First-principles data

We ran PBEsol on Zn4TeSSe2 in Pm and found that its compression modulus is 62 GPa.

We ran PET-OMAD-S (machine-learned potential) on CuGe2P3 in Cc and found that its compression modulus is 87 GPa. Measurements on CuGe2P3 (E1, F-43m) find a bulk modulus of 86.7 GPa.